DFT results

Ti2V2Mn(110) slab (I4/mmm), 6.4 Å thick film; r2SCAN meta-GGA (remark: doubtful); mean distance to the nearest neighbour 2.538 Å; distance between the film's outermost nuclei 4.494 Å; shortest distance between two atoms 2.442 Å